When YSc2Al3N6 in C2/m (+1% biaxial strain in the (001) plane) is calculated with DFT-r2SCAN, the harmonic mean of the directional hole effective masses is 0.477 m0.

We ran DFT-PBE on C14 TiMn₂ and found that its electronic density of states near the Fermi level (within about 0.4 eV) is 1.334 states/eV per atom.

We ran DFT-PBE on antiperovskite Cr₃GaN (-3.6% biaxial strain in the (001) plane) and found that its V/N is 11 Å³/atom.

We ran r2SCAN+rVV10 on AsP2 in P21/m and found that its electronic density of states near the Fermi level (within about 0.4 eV) is 0.302 states/eV per atom.

We ran DFT-r2SCAN on PtRh₂Al₃ intermetallic in No. 65 and found that its electronic density of states near the Fermi level (within about 0.2 eV) is 0.247 states/eV per atom.

We ran PET-MAD-S 1.6 (machine-learned potential) on Ga₃AlN₂Sb₂ in No. 35 and found that its lowest optical phonon frequency at Γ (imaginary shown as negative) is -231.9 cm^-1.

When scandium yttrium aluminum nitride (Sc₂YAlN₄) in No. 123 is calculated with PET-OMAD-S (machine-learned potential), the V/N is 11 Å³/atom.

When alpha-quartz silica in No. 154 (-2.4% biaxial strain in the (0001) plane) is calculated with PBEsol+D3(BJ), the electron band mass is 0.68 m0. In experiments on SiO2 (amorphous), the electron mass is 0.5 m_e (film, tunnelling effective mass, thermally grown thin oxide, Fowler-Nordheim tunnelling).